r²SCAN gives Mn12SiP3 in P1 an average Bader volume of Mn of 12.0 Å³, an average Bader volume of Si of 15.9 Å³ and an average Bader volume of P of 16.7 Å³. r²SCAN gives SnCuNaO3 in Pnma an average Bader volume of Na of 8.9 Å³, an average Bader volume of Cu of 17.6 Å³, an average Bader volume of Sn of 10.4 Å³ and an average Bader volume of O of 15.0 Å³. r2SCAN+rVV10 gives Pd2CsTe3 in P-3m1 an average Bader volume of Cs of 39.0 Å³, an average Bader volume of Pd of 20.8 Å³ and an average Bader volume of Te of 38.5 Å³. r²SCAN predicts that ordered RuGe0.5Si0.5 in P4/mmm has an average Bader volume of Ru of 15.1 Å³, an average Bader volume of Ge of 11.4 Å³ and an average Bader volume of Si of 10.5 Å³. r2SCAN+U predicts that NbTiCoO6 in P42nm has an average Bader volume of Co of 7.3 Å³, an average Bader volume of Ti of 6.8 Å³, an average Bader volume of Nb of 8.8 Å³ and an average Bader volume of O of 11.7 Å³. r²SCAN predicts that CaZnSi2O6 in C2/c has an average Bader volume of Ca of 11.5 Å³, an average Bader volume of Zn of 11.3 Å³, an average Bader volume of Si of 2.8 Å³ and an average Bader volume of O of 16.0 Å³. r²SCAN predicts that ordered ScMg0.5Zn0.5 in P4/mmm has an average Bader volume of Sc of 14.9 Å³, an average Bader volume of Mg of 24.0 Å³ and an average Bader volume of Zn of 29.8 Å³. r²SCAN predicts that ZrTa2Si in Cmcm has an average Bader volume of Zr of 15.0 Å³, an average Bader volume of Ta of 19.3 Å³ and an average Bader volume of Si of 19.1 Å³. r²SCAN predicts that Ga4Ni4Eu3 in I-43m has an average Bader volume of Eu of 20.2 Å³, an average Bader volume of Ni of 15.4 Å³ and an average Bader volume of Ga of 20.3 Å³. r²SCAN gives Fe3B4 in Immm an average Bader volume of Fe of 8.6 Å³ and an average Bader volume of B of 7.1 Å³. r2SCAN+rVV10 predicts that C14H23NO2 in P-1 has an average Bader volume of C of 9.3 Å³, an average Bader volume of H of 6.3 Å³, an average Bader volume of O of 16.5 Å³ and an average Bader volume of N of 12.7 Å³. r²SCAN gives Al3Y2La in P4/mmm an average Bader volume of La of 25.2 Å³, an average Bader volume of Y of 17.8 Å³ and an average Bader volume of Al of 29.3 Å³. r²SCAN predicts that Er2S3 in P21/m has an average Bader volume of Er of 14.8 Å³ and an average Bader volume of S of 27.5 Å³. r²SCAN gives PtCo in Cm an average Bader volume of Co of 10.2 Å³ and an average Bader volume of Pt of 16.4 Å³. r2SCAN+U gives FeBaH2P3O11 in P1 an average Bader volume of Ba of 24.5 Å³, an average Bader volume of Fe of 7.5 Å³, an average Bader volume of H of 1.3 Å³, an average Bader volume of P of 2.8 Å³ and an average Bader volume of O of 15.4 Å³. r2SCAN+U predicts that Ni3Li3IO8 in R-3m has an average Bader volume of Li of 3.1 Å³, an average Bader volume of Ni of 9.2 Å³, an average Bader volume of I of 8.2 Å³ and an average Bader volume of O of 13.3 Å³. r²SCAN gives Zn9Au3Y2 in Cmcm an average Bader volume of Y of 16.0 Å³, an average Bader volume of Au of 23.7 Å³ and an average Bader volume of Zn of 14.8 Å³. r²SCAN gives ordered Sn0.5Ge0.5F3 in C2/c an average Bader volume of Sn of 20.7 Å³, an average Bader volume of Ge of 5.5 Å³ and an average Bader volume of F of 14.0 Å³. r²SCAN predicts that Sn2Ir3Ba in P6/mmm has an average Bader volume of Ba of 24.1 Å³, an average Bader volume of Ir of 22.9 Å³ and an average Bader volume of Sn of 16.7 Å³. r²SCAN gives ZrRu2Ge in Fm-3m an average Bader volume of Ru of 17.3 Å³, an average Bader volume of Zr of 11.8 Å³ and an average Bader volume of Ge of 14.4 Å³. r2SCAN+U predicts that Fe6O7F5 in Pm has an average Bader volume of Fe of 7.6 Å³, an average Bader volume of O of 12.9 Å³ and an average Bader volume of F of 12.1 Å³. r²SCAN gives Pt2ScLa in Amm2 an average Bader volume of La of 20.0 Å³, an average Bader volume of Sc of 11.9 Å³ and an average Bader volume of Pt of 28.0 Å³. r2SCAN+rVV10 gives C18H14N2O3S in P-1 an average Bader volume of C of 10.4 Å³, an average Bader volume of H of 6.4 Å³, an average Bader volume of O of 17.0 Å³, an average Bader volume of N of 10.1 Å³ and an average Bader volume of S of 5.7 Å³. r²SCAN gives SnPdSb in P21/c an average Bader volume of Pd of 19.9 Å³, an average Bader volume of Sn of 22.7 Å³ and an average Bader volume of Sb of 26.3 Å³.